DFT results

[B3LYP-D4/C-PCM with no outer waters] [Cr(C6H5N3)(OH)(H2O)4]²⁺(aq), octahedral, quartet, ligand bound by 1 ring N, protonated at ring N; ligand, in any protonation state: benzotriazole: oxygen–hydrogen bond length for the most positive hydrogen = 0.972 Å, zero-point energy = 585.9 kJ mol⁻¹, number of atoms directly bonded to the chromium atom = 6
[B3LYP-D4/C-PCM with no outer waters] monocation [Cd(H3SiO4)(H2O)5]⁺ in water solution, octahedral, singlet, ligand bound by 1 O, protonated at O ×3; ligand, in any protonation state: silicate: oxygen–hydrogen bond length for the most positive hydrogen = 0.971 Å, zero-point energy = 442.2 kJ mol⁻¹, number of atoms directly bonded to the cadmium atom = 6
[B3LYP-D4/C-PCM with no outer waters] [TaF4(OH)(H2O)]⁰(aq), octahedral coordination, spin singlet: oxygen–hydrogen bond length for the most positive hydrogen = 0.973 Å, zero-point energy = 117.1 kJ mol⁻¹, number of atoms directly bonded to the tantalum atom = 6
[B3LYP-D4/C-PCM with no outer waters] [MoO(OH)5]²⁻(aq), spin-1/2, in a distorted octahedral environment: oxygen–hydrogen bond length for the most positive hydrogen = 0.969 Å, zero-point energy = 173.8 kJ mol⁻¹, number of atoms directly bonded to the molybdenum atom = 6
[B3LYP-D4/C-PCM with no outer waters] monocation [Ge(OH)3(H2O)2]⁺ in water solution, trigonal bipyramid, spin singlet: oxygen–hydrogen bond length for the most positive hydrogen = 0.975 Å, zero-point energy = 241.9 kJ mol⁻¹, number of atoms directly bonded to the germanium atom = 5
[B3LYP-D4/C-PCM with no outer waters] [B(H3SiO4)(OH)3]⁻(aq), tetrahedral, singlet, ligand bound by 1 O, protonated at O ×3; ligand, in any protonation state: silicate: oxygen–hydrogen bond length for the most positive hydrogen = 0.968 Å, zero-point energy = 247.9 kJ mol⁻¹, number of atoms directly bonded to the boron atom = 4
[B3LYP-D4/C-PCM with no outer waters] monocation [TiCl2(H2O)4]⁺ in water solution, octahedral coordination, spin doublet: oxygen–hydrogen bond length for the most positive hydrogen = 0.972 Å, zero-point energy = 264.2 kJ mol⁻¹, number of atoms directly bonded to the titanium atom = 6
[B3LYP-D4/C-PCM with no outer waters] aqueous [Cu(C4H4NO2)(H2O)], linear, singlet, ligand bound by 1 amide N; ligand, in any protonation state: succinimidate: oxygen–hydrogen bond length for the most positive hydrogen = 0.973 Å, zero-point energy = 275.5 kJ mol⁻¹, number of atoms directly bonded to the copper atom = 2
[B3LYP-D4/C-PCM with no outer waters] aqueous [SiO(C2H2O3)(OH)2]²⁻, tetrahedral, singlet, ligand bound by 1 alcohol O; ligand, in any protonation state: glycolate: oxygen–hydrogen bond length for the most positive hydrogen = 0.968 Å, zero-point energy = 202.4 kJ mol⁻¹, number of atoms directly bonded to the silicon atom = 4
[B3LYP-D4/C-PCM with no outer waters] aqueous [Bi(C4H4O6)(H2O)5]⁺, distorted pentagonal bipyramidal, singlet, ligand bound by 1 alcohol O and 1 carboxyl O, protonated at alcohol O and carboxyl O; ligand, in any protonation state: L-tartrate: oxygen–hydrogen bond length for the most positive hydrogen = 0.977 Å, zero-point energy = 557.1 kJ mol⁻¹, number of atoms directly bonded to the bismuth atom = 7
[B3LYP-D4/C-PCM with no outer waters] monocation [Zn(H2PO2)(H2O)5]⁺ in water solution, octahedral, singlet, ligand bound by 1 O; ligand, in any protonation state: hypophosphite: oxygen–hydrogen bond length for the most positive hydrogen = 0.971 Å, zero-point energy = 392.9 kJ mol⁻¹, number of atoms directly bonded to the zinc atom = 6
[B3LYP-D4/C-PCM with no outer waters] monocation [Ru(NH3)(OH)(H2O)4]⁺ in water solution, octahedral coordination, spin singlet: oxygen–hydrogen bond length for the most positive hydrogen = 0.971 Å, zero-point energy = 396.6 kJ mol⁻¹, number of atoms directly bonded to the ruthenium atom = 6
[B3LYP-D4/C-PCM with no outer waters] [Cu(C2H7NO)2(H2O)2]²⁺(aq), octahedral, doublet, ligand bound by 2 alcohol OH and 2 amine N, protonated at coordinated alcohol O ×2; ligand, in any protonation state: ethanolamine: oxygen–hydrogen bond length for the most positive hydrogen = 0.971 Å, zero-point energy = 659.2 kJ mol⁻¹, number of atoms directly bonded to the copper atom = 6
[B3LYP-D4/C-PCM with no outer waters] aqueous [Cd(HO2)(H2O)5]⁺, octahedral, singlet, ligand bound by 1 O, protonated at O; ligand, in any protonation state: peroxide (remark: a structure keeps a stray imaginary mode): oxygen–hydrogen bond length for the most positive hydrogen = 0.971 Å, zero-point energy = 356.8 kJ mol⁻¹, number of atoms directly bonded to the cadmium atom = 6
[B3LYP-D4/C-PCM with no outer waters] aqueous [B(OH)3], trigonal planar, singlet: oxygen–hydrogen bond length for the most positive hydrogen = 0.969 Å, zero-point energy = 124.5 kJ mol⁻¹, harmonic wavenumber of the symmetric B–ligand stretch = 874 cm^-1, number of atoms directly bonded to the boron atom = 3
[B3LYP-D4/C-PCM with no outer waters] aqueous [Ta(H3SiO4)(OH)4(H2O)], distorted octahedral, singlet, ligand bound by 1 O, protonated at O ×3; ligand, in any protonation state: silicate: oxygen–hydrogen bond length for the most positive hydrogen = 0.971 Å, zero-point energy = 324.6 kJ mol⁻¹, number of atoms directly bonded to the tantalum atom = 6
[B3LYP-D4/C-PCM with no outer waters] [Zr(H2PO2)(OH)3(H2O)2]⁰(aq), distorted octahedral, singlet, ligand bound by 1 O; ligand, in any protonation state: hypophosphite: oxygen–hydrogen bond length for the most positive hydrogen = 0.971 Å, zero-point energy = 294.3 kJ mol⁻¹, number of atoms directly bonded to the zirconium atom = 6
[B3LYP-D4/C-PCM with no outer waters] aqueous [Ru(NH3)2(OH)(H2O)3]²⁺, octahedral, doublet: oxygen–hydrogen bond length for the most positive hydrogen = 0.972 Å, zero-point energy = 442.2 kJ mol⁻¹, number of atoms directly bonded to the ruthenium atom = 6
[B3LYP-D4/C-PCM with no outer waters] monocation [Al(C5H7O2)(OH)(H2O)3]⁺ in water solution, octahedral, singlet, ligand bound by 2 carbonyl O; ligand, in any protonation state: acetylacetonate: oxygen–hydrogen bond length for the most positive hydrogen = 0.972 Å, zero-point energy = 530.0 kJ mol⁻¹, number of atoms directly bonded to the aluminum atom = 6
[B3LYP-D4/C-PCM with no outer waters] [InCl3(H2O)3]⁰(aq), distorted octahedral, S = 0: oxygen–hydrogen bond length for the most positive hydrogen = 0.973 Å, zero-point energy = 202.4 kJ mol⁻¹, number of atoms directly bonded to the indium atom = 6
[B3LYP-D4/C-PCM with no outer waters] aqueous [YF4(OH)(H2O)2]²⁻, pentagonal bipyramidal, singlet: oxygen–hydrogen bond length for the most positive hydrogen = 0.969 Å, zero-point energy = 168.8 kJ mol⁻¹, number of atoms directly bonded to the yttrium atom = 7
[B3LYP-D4/C-PCM with no outer waters] [Ga(C6H5O3)(H2O)4]²⁺(aq), octahedral, singlet, ligand bound by 1 carbonyl O and 1 phenolic O; ligand, in any protonation state: maltolate: oxygen–hydrogen bond length for the most positive hydrogen = 0.974 Å, zero-point energy = 535.0 kJ mol⁻¹, number of atoms directly bonded to the gallium atom = 6
[B3LYP-D4/C-PCM with no outer waters] [ReOF5(H2O)]⁰(aq), pentagonal bipyramid, 2S+1 = 1: oxygen–hydrogen bond length for the most positive hydrogen = 0.978 Å, zero-point energy = 108.1 kJ mol⁻¹, number of atoms directly bonded to the rhenium atom = 7
[B3LYP-D4/C-PCM with no outer waters] monocation [ZrF(OH)2(H2O)4]⁺ in water solution, pentagonal bipyramid, 2S+1 = 1: oxygen–hydrogen bond length for the most positive hydrogen = 0.971 Å, zero-point energy = 326.3 kJ mol⁻¹, number of atoms directly bonded to the zirconium atom = 7